Ta$_2$Co$_2$Rh (P4/mbm, No. 127); DFT-r2SCAN; shortest Ta–Co distance 2.43 Å; shortest Co–Rh distance 2.69 Å
HfZn$_2$ (P6$_3$/mmc, No. 194); DFT-r2SCAN; first-neighbor distance r(Zn–Zn) 2.47 Å; shortest Hf–Zn distance 2.82 Å
BaIr2Zn2 (I4/mmm); DFT-r2SCAN; first-neighbor distance r(Ir–Ir) 2.43 Å; shortest Ir–Zn distance 2.59 Å; shortest Ba–Ir distance 3.36 Å
BaPd$_2$SnSb (P4/nmm, No. 129); DFT-r2SCAN; shortest Pd–Sn distance 2.70 Å; shortest Pd–Sb distance 2.75 Å; shortest Ba–Sb distance 3.56 Å
MnPtGa (P$\bar{6}$2m, No. 189); DFT-r2SCAN; shortest Pt–Ga distance 2.58 Å; shortest Mn–Pt distance 2.72 Å
Sr3SnN (Cmmm); r²SCAN+rVV10; shortest Sr–N distance 2.55 Å; first-neighbor distance r(Sn–Sn) 3.22 Å
Ba$_2$GdSbO$_6$ (R$\bar{3}$, No. 148); DFT-r2SCAN; shortest Sb–O distance 1.99 Å; shortest Gd–O distance 2.26 Å; shortest Ba–O distance 2.87 Å
RbPbTbBr$_6$ (P$\bar{3}$1c, No. 163); r²SCAN+rVV10; shortest Tb–Br distance 2.81 Å; shortest Pb–Br distance 3.02 Å; shortest Rb–Br distance 3.37 Å
RbK4AuP2 (P6_3/mmc); r²SCAN+rVV10; shortest Au–P distance 2.39 Å; shortest K–P distance 3.17 Å; shortest Rb–Au distance 3.27 Å
Sc$_3$MgO (Pm, No. 6); DFT-r2SCAN; shortest Sc–O distance 1.98 Å; shortest Sc–Mg distance 3.23 Å
LiCuRu2O6 (Cm); DFT-r2SCAN; shortest Ru–O distance 1.88 Å; shortest Cu–O distance 1.89 Å; shortest Li–O distance 2.02 Å
Ni3AgSi6 (R-3m); DFT-r2SCAN; shortest Ni–Si distance 2.27 Å; shortest Ni–Ag distance 2.58 Å
La4Ce3YN8 (R-3m); DFT-r2SCAN; shortest Ce–N distance 2.51 Å; shortest Y–N distance 2.51 Å; shortest La–N distance 2.64 Å
Na$_2$AgAsSe$_4$ (I$\bar{4}$, No. 82); r²SCAN+rVV10; shortest As–Se distance 2.34 Å; shortest Ag–Se distance 2.65 Å; shortest Na–Se distance 2.90 Å
Ca$_4$Cu$_4$Si$_3$ (Cmcm, No. 63); DFT-r2SCAN; shortest Cu–Si distance 2.41 Å; shortest Ca–Cu distance 2.85 Å; shortest Ca–Si distance 2.92 Å
CoPtSi (F$\bar{4}$3m, No. 216); DFT-r2SCAN; shortest Co–Si distance 2.38 Å; shortest Pt–Si distance 2.38 Å
Sr$_2$PuHfN$_4$ (P2/m, No. 10); DFT-r2SCAN; shortest Hf–N distance 2.25 Å; shortest Pu–N distance 2.36 Å; shortest Sr–N distance 2.63 Å
Rh$_2$SnAs (Pmn2$_1$, No. 31); DFT-r2SCAN; shortest Rh–As distance 2.47 Å; shortest Rh–Sn distance 2.60 Å
CaAl$_4$S$_7$ (Pmn2$_1$, No. 31); DFT-r2SCAN; shortest Al–S distance 2.20 Å; shortest Ca–S distance 2.81 Å
HfMoSn$_4$ (I4/mcm, No. 140); DFT-r2SCAN; shortest Hf–Mo distance 2.85 Å; shortest Mo–Sn distance 2.91 Å
NaCa$_3$PtO$_6$ (R$\bar{3}$c, No. 167); DFT-r2SCAN; shortest Pt–O distance 1.99 Å; shortest Na–O distance 2.34 Å; shortest Ca–O distance 2.37 Å
AlCrUO$_6$ (P$\bar{3}$1c, No. 163); r²SCAN+U; shortest Al–O distance 1.90 Å; shortest Cr–O distance 1.97 Å; shortest U–O distance 2.11 Å
Na$_2$MnScSe$_4$ (P2/m, No. 10); DFT-r2SCAN; shortest Mn–Se distance 2.60 Å; shortest Sc–Se distance 2.69 Å; shortest Na–Se distance 2.94 Å
LaAgZn2Al (Imm2); DFT-r2SCAN; shortest Zn–Al distance 2.48 Å; shortest Ag–Al distance 2.59 Å; first-neighbor distance r(Zn–Zn) 2.60 Å; shortest La–Ag distance 3.38 Å